We ran PET-MAD-S 1.6 (machine-learned potential) on Hf2ZrTiN4 [C2/m] (ε_biax = +1.5% in the (100) plane) and found that its volume is 11.5 Å^3/atom.